First-principles data

When nitrogen on the oxygen site with added hydrogen near the interface of a-Al2O3 on a-InGaZnO4 (6.5 Å into the amorphous InGaZnO4 from interface 1) is calculated with r²SCAN (remark: one site in one model; includes a wider rearrangement of the stack; an unsure charge correction; its depth differs with its charge; the passivant doesn't stay bonded at the defect; not checked against measurements), the E_b (positive if bound) vs. interstitial H 4.7 Å into amorphous InGaZnO4, E_F at the valence band maximum of amorphous InGaZnO4 is -0.95 eV and the H binding energy relative to interstitial H 4.7 Å into a-InGaZnO4, positive if bound, E_F at midgap of a-InGaZnO4 is -0.95 eV.